Calculated properties

CaO₈P₂SrV (P1̄) | r2SCAN+U | 3d orbital population per V atom (occupied states): 3.5 | centre of gravity of the occupied V 3d states with respect to the top of the valence band: -0.88 eV | 3p orbital population per P atom (occupied states): 1.0 | centre of gravity of the occupied P 3p states with respect to the top of the valence band: -7.52 eV | 2p orbital population per O atom (occupied states): 5.1 | centre of gravity of the occupied O 2p states with respect to the top of the valence band: -5.25 eV
Ir12In2Si7 (P-6) | r²SCAN | 5d orbital population per Ir atom (occupied states): 8.1 | mean energy of the filled iridium 5d states measured from the Fermi level: -3.32 eV | 5s orbital population per In atom (occupied states): 1.1 | mean energy of the filled indium 5s states measured from the Fermi level: -5.88 eV | 5p orbital population per In atom (occupied states): 1.9 | mean energy of the filled indium 5p states measured from the Fermi level: -4.70 eV
Bi₃BrO₄ (Pnna) | r²SCAN | 6s orbital population per Bi atom (occupied states): 1.7 | centre of gravity of the occupied Bi 6s states with respect to the top of the valence band: -8.11 eV | 6p orbital population per Bi atom (occupied states): 1.4 | centre of gravity of the occupied Bi 6p states with respect to the top of the valence band: -3.29 eV | 2p orbital population per O atom (occupied states): 5.0 | centre of gravity of the occupied O 2p states with respect to the top of the valence band: -2.37 eV
potassium copper magnesium chloride (KCuMgCl₅) (C2/c) | r2SCAN+U+rVV10 | 3p orbital population per K atom (occupied states): 6.0 | centre of gravity of the occupied K 3p states with respect to the top of the valence band: -11.11 eV | 3d orbital population per Cu atom (occupied states): 9.3 | centre of gravity of the occupied Cu 3d states with respect to the top of the valence band: -3.30 eV | 3p orbital population per Cl atom (occupied states): 5.7 | centre of gravity of the occupied Cl 3p states with respect to the top of the valence band: -1.49 eV